Calculated properties

C9LaW8 in Cc, monoclinic, intermediate defect pair / r²SCAN / electronic DOS in a window of about ±0.4 eV centered on the Fermi energy: 0.359 states/eV per atom / E(pair) − E(isolated defects): -0.938 eV
CrNiP (010) surface in Pnma, orthorhombic, film thickness 3.5 Å / PBEsol (remark: not the ground state) / electronic DOS in a window of about ±0.2 eV centered on the Fermi energy: 0.807 states/eV per atom / electron spin polarization in an energy window around E_F: 46.20 % / highest spin moment of any atom: 2.588 μB
BiSb3Te6 in Imm2 / PET-OMAD-S (machine-learned potential) / volume: 31.1 Å3/atom
MnO4W in Cmcm, orthorhombic, neutral manganese vacancy (VMn), 36 atoms/cell / r2SCAN+rVV10 (remark: not the ground state) / total spin moment m_s of the cell: 23 μB / highest spin moment of any atom: 4.147 μB
HLuOSe (010) surface in P21/m, monoclinic, film thickness 7.8 Å / SCAN (remark: doubtful: it includes the strain energy of another functional's geometry) / surface energy γ: 0.70 J/m2
AsIn4NP2 (010) surface in Cm, monoclinic, film thickness 10.1 Å / PET-MAD-S 1.6 (machine-learned potential) / surface energy γ: 0.59 J/m2
Pt3SSe4Te in Cm, monoclinic / TM (remark: doubtful: it includes the strain energy of another functional's geometry) / enthalpy of formation: -0.35 eV atom⁻¹
LiNaPo in P4/nmm, tetragonal, lithium-site zinc (ZnLi), 1/8 substitution / r²SCAN / unit-cell parameter a: 4.647 Å / unit cell dimension c: 7.616 Å / average distance from the dopant site to its 4 nearest neighbors: 2.948 Å / change in cell volume per atom: 1.253 %
MoPt2Se8V in P2, monoclinic, 2D sheet, number of layers: 2 / vdW-DF-cx / total magnetic moment per atom: 0.08 μB per atom
ordered BeSe0.5Te0.5 in I-42d, tetragonal, selenium-site sulfur (SSe), 1/16 substitution / r²SCAN / unit-cell parameter a: 5.404 Å / unit cell dimension c: 10.79 Å / average distance from the dopant site to its 4 nearest neighbors: 2.162 Å / change in cell volume per atom: -0.515 %
Cs5CuSb2 (11-20) surface in R-3m, rhombohedral, film thickness 9.5 Å / r²SCAN / CBM depth below vacuum: 1.72 eV
CaMgIn in Pnma, (001) surface, 17.5 Å film / HSE06 / vacuum work function: 3.15 eV
Co3Si4 in C2/m, monoclinic / HSE06 / volume: 12.2 Å3/atom
SnBr2 in P63/m, neutral Br interstitial, 36-atom cell, Sn-rich / LDA (remark: doubtful: it includes the strain energy of another functional's geometry) / E_f: 1.79 eV
ordered Zr3Se1.5S0.5 in Amm2, orthorhombic / r²SCAN / volume: 21.7 Å3/atom
EuSnF7 in P21 / r²SCAN / highest spin moment of any atom: 5.940 μB
Co5Ni2, (001) film, about 11 Å thick ({210} on the underlying cubic axes), with Fe for the outermost Co / HSE06 / calculated band-gap energy: 0.00 eV
N5TaW4 in P-6m2, hexagonal, nitrogen-site selenium (SeN) (site 1 of 3), 1/20 substitution / rev-vdW-DF2 (remark: doubtful: the cells may differ in a second way, such as a distortion that only some of them made, so their differences needn't come from the stated change) / electronic DOS in a window of about ±0.4 eV centered on the Fermi energy: 0.417 states/eV per atom
HfPd9Sn2 in P4/mmm, As substituting for Sn, 1 in 4 / PBEsol / electronic DOS in a window of about ±0.4 eV centered on the Fermi energy: 0.321 states/eV per atom
AgCl2Li in P-4m2, tetragonal, neutral chlorine vacancy (VCl), 32-atom supercell, elemental reference states / MACE-MPA-0 (machine-learned potential) / E_f: 2.86 eV
GaAl3N2As2 in P3m1 / r²SCAN / unit-cell parameter a: 3.556 Å / unit cell dimension c: 11.86 Å
NiAg8In5 in Amm2 / PBEsol / electronic DOS in a window of about ±0.4 eV centered on the Fermi energy: 0.333 states/eV per atom / isotropic shear modulus μ (Hill approximation): 25.15 GPa / Hill-averaged Young's modulus: 69.49 GPa / ν_H: 0.381
TiSn3S6Te2 in P3m1, P substituting for S (site 3 of 6), 1 in 24 / HSE06+D3(BJ) (remark: doubtful: it includes the strain energy of another functional's geometry) / energy of substitution: 1.75 eV
Al3NiTi2 (10-10) surface in P63/mmc, hexagonal, film thickness 8.8 Å / HSE12s (remark: doubtful) / vacuum work function: 4.01 eV